First-principles data

| Crystal | Symmetry | Case | Theory | Remark | Result |
|---|---|---|---|---|---|
| TiMn2Pt3 | #65 | (010)-oriented surface, film thickness 11.8 Å | DFT (PBEsol) | not the ground state | density of electronic states g(E) within roughly 0.2 eV on either side of the Fermi level 0.724 states/eV per atom; electron spin polarization in an energy window around EF -33.98 %; maximum spin magnetic moment on a single atom 4.166 μB |
| IrRhZn4Si2 | #187 | - | r2SCAN+SOC | - | density of electronic states g(E) within roughly 0.2 eV on either side of the Fermi level 0.174 states/eV per atom |
| TiRu3Al2 | Cmmm | - | DFT-LDA | - | density of electronic states g(E) within roughly 0.2 eV on either side of the Fermi level 0.697 states/eV per atom |
| BaRh2In | #166 | (10-10)-oriented surface, film thickness 5.3 Å | DFT-LDA | - | density of electronic states g(E) within roughly 0.2 eV on either side of the Fermi level 0.720 states/eV per atom |
| Gd2CoAl4Ge2 | #139 | (001)-oriented surface, film thickness 9.7 Å | HSE06 hybrid DFT | - | density of electronic states g(E) within roughly 0.2 eV on either side of the Fermi level 0.358 states/eV per atom; maximum spin magnetic moment on a single atom 7.186 μB |
| TaMo | #139 | (110)-oriented surface, film thickness 14.4 Å | r2SCAN meta-GGA | - | density of electronic states g(E) within roughly 0.2 eV on either side of the Fermi level 0.845 states/eV per atom |
| AgCu4 | #123 | - | r2SCAN meta-GGA | - | density of electronic states g(E) within roughly 0.2 eV on either side of the Fermi level 0.291 states/eV per atom |
| WAu | #221 | (110)-oriented surface, film thickness 4.5 Å | DFT (PBEsol) | - | density of electronic states g(E) within roughly 0.2 eV on either side of the Fermi level 1.557 states/eV per atom |
| AuCu4 | #87 | (110)-oriented surface, film thickness 12.4 Å | r2SCAN+SOC | - | density of electronic states g(E) within roughly 0.2 eV on either side of the Fermi level 0.334 states/eV per atom |
| BaPdP | P63/mmc | - | HSE06 hybrid DFT | - | density of electronic states g(E) within roughly 0.2 eV on either side of the Fermi level 0.300 states/eV per atom |
| Ca3MgIn | Cmcm | - | DFT (PBEsol) | - | density of electronic states g(E) within roughly 0.2 eV on either side of the Fermi level 0.572 states/eV per atom; arithmetic mean of the Voigt and Reuss shear moduli 18.35 GPa; Young's modulus E in the Hill approximation 45.14 GPa; νH 0.230; polycrystalline longitudinal sound velocity 4.317 km s⁻¹; aggregate shear-wave velocity VS 2.556 km s⁻¹ |
| Ti5AlPb2 | I4/mcm | (101) surface, 11.6 Å film | WC | - | density of electronic states g(E) within roughly 0.2 eV on either side of the Fermi level 1.299 states/eV per atom |
| LaPdAuAg | R3m | (11-20) surface, 11.5 Å film | DFT-LDA | - | density of electronic states g(E) within roughly 0.2 eV on either side of the Fermi level 0.448 states/eV per atom |
| Pt4In | - | (100) film, about 9 Å thick ({310} on the underlying cubic axes), with Ni for the outermost Pt | DFT (PBEsol) | - | density of electronic states g(E) within roughly 0.2 eV on either side of the Fermi level 1.044 states/eV per atom; electron spin polarization in an energy window around EF -20.10 %; maximum spin magnetic moment on a single atom 0.543 μB |
| AuAg4Al | Cmmm | (010) surface, 18.8 Å film | r2SCAN+SOC | - | density of electronic states g(E) within roughly 0.2 eV on either side of the Fermi level 0.310 states/eV per atom |
| Zr3ZnO | #63 | - | r2SCAN meta-GGA | - | density of electronic states g(E) within roughly 0.2 eV on either side of the Fermi level 0.626 states/eV per atom |